{"formula": "P21/c HfO₂", "case": "ε_xx = ε_yy = -1% referred to the polar phase's (011) plane, this phase's own lowest-energy orientation", "xc": "GGA-PBEsol", "remark": "not checked against measurements", "energy relative to the polar orthorhombic Pca2_1 film [meV per formula unit]": 0.4}
{"formula": "single gas-phase pair of neutral O and Sr atoms", "case": "lowest state identified, negative values mean the strontium end is negative", "xc": "scalar-relativistic r2SCAN", "permanent dipole moment (PDM) at R = 1 Å [D]": 1.14, "permanent dipole moment (PDM) at R = 1.1 Å [D]": 1.27, "permanent dipole moment (PDM) at R = 1.2 Å [D]": 1.57, "permanent dipole moment (PDM) at R = 1.3 Å [D]": 2.20, "permanent dipole moment (PDM) at R = 1.4 Å [D]": 3.22, "permanent dipole moment (PDM) at R = 1.5 Å [D]": 4.44}
{"formula": "CH₃OH* dissociation into CH₃* and OH* on F-precovered Mo(110) (7.1 F/nm²)", "case": "slab cell with a surface area of 1.12 nm²", "xc": "optB88-vdW//rev-vdW-DF2", "remark": "the same calculation in rev-vdW-DF2 missed its lab check on clean surfaces' barriers; the barrier may be too high, as the path starts above the reactants' lowest state; the layer rearranges into a higher form than its reference, and a lower one may exist", "E_a from the adsorbed reactant [eV]": 1.33, "E_TS − E(gas-phase reactant) [eV]": 0.35, "coverage-induced shift of the transition-state energy from its clean-surface value, both relative to the gas phase [eV]": 0.21}
{"formula": "TlCu2S2", "sg": "I4/mmm", "case": "r2SCAN structure", "xc": "r2SCAN with spin–orbit coupling + Boltzmann transport with a constant mean free path", "remark": "the same calculation in r2SCAN missed its lab check; so anisotropic that a polycrystal's value can lie far from the mean", "apparent carrier concentration from the magnitude of the mean Hall coefficient at 295 K [×10²² cm⁻³]": 1.57, "Hall mobility at 295 K divided by the mean free path in nm [cm²/Vs]": 1.88}
{"formula": "a-InGaZnO₄ (cooling rate 3 K/ps)", "case": "O atom (bonded to 1 In, 1 Ga and 1 Zn at 1.82 to 2.15 Å), pristine structure from quench run 8", "xc": "r2SCAN meta-GGA", "remark": "such values missed their lab check; a learned potential made the glass", "C_Q(¹⁷O) [MHz]": 5.06, "η (EFG)": 0.86}
{"formula": "Ru/W(110) (bcc) with one Ru adatom per cell", "case": "surface cell area 114 Å²", "xc": "r2SCAN meta-GGA", "remark": "not checked against measurements", "share of surface-reflected electrons that conserve k∥": 0.75, "fraction of electrons reflected into a different band": 0.16}
{"formula": "gas-phase abstraction pathway from TaF₅ + H to TaF₄ + HF", "xc": "CCSD(T)//ωB97X-D3(BJ)", "remark": "the same calculation in ωB97M-V missed its lab check on activation energies; strong spin-orbit coupling is left out; its basis overbinds saddles with such heavy atoms, so the barrier is probably too low", "activation enthalpy at 298 K relative to the separated reactants on the doublet surface [kJ mol⁻¹]": 77.7}
{"formula": "C", "sg": "Fd-3m", "case": "Os on C's site, net spin 0 μB at charge 0 and 1 μB at charge -1", "xc": "HSE06 hybrid DFT", "remark": "such values missed their lab check", "lattice relaxation energy in charge state 0, starting from the relaxed structure of charge state -1 [eV]": 0.34, "HR factor, q = 0, starting at the q = -1 geometry": 12, "ħΩ (charge 0, 0/-1 configuration coordinate) [meV]": 28, "lattice relaxation energy in charge state -1, starting from the relaxed structure of charge state 0 [eV]": 0.24, "HR factor, q = -1, starting at the q = 0 geometry": 10, "ħΩ (charge -1, 0/-1 configuration coordinate) [meV]": 23}
{"formula": "Mn on the Si site at the Σ11 (113)[11̄0] symmetric tilt grain boundary of fluorite-structured CoSi₂", "case": "with 1.07 solute atoms per square nanometre", "xc": "RPBE", "remark": "not checked against measurements", "minimum E_seg with respect to an equivalent bulk CoSi₂ site (negative if bound) [eV]": -0.42}
{"formula": "Si–C bond cleavage in the SiC or SiCO cluster model Si(OH)₂F-CH₂SiH₃ by OH⁻ in aqueous solution", "case": "3 added explicit waters, c(etchant) = 1 mol/L, along the associative path", "xc": "ωB97M-V/C-PCM//B3LYP-D4", "remark": "this method missed its lab check", "activation free energy at 25 °C (largest rise from the reactants or any earlier minimum) [kJ mol⁻¹]": 109.0, "log10 of the Eyring rate constant per bond (s⁻¹) at 25 °C and 1 M etchant": -6.3}
{"formula": "interfacial W in the Ir(111)/SiO₂(0001) coincidence interface (crystalline SiO₂, α-quartz structure, O-terminated)", "case": "solute replacing the most open Ir atom, one per 0.83 nm², 13:4 surface-cell coincidence, 13.9° rotation, strain on SiO₂ -0.4% and -0.4%", "xc": "r2SCAN meta-GGA", "remark": "not checked against measurements; an idealized interface, with no sites tried inside the SiO2; the partner has distorted", "segregation energy ΔE_seg from a bulk Ir substitutional site (negative if bound) [eV]": 0.41}
{"formula": "zinc-blende InAs", "sg": "F4̄3m, No. 216", "case": "Ge on the In site (Ge_In), net charge +1 e", "xc": "r2SCAN meta-GGA", "d_Ge–As (4 nearest As) [Å]": 2.49}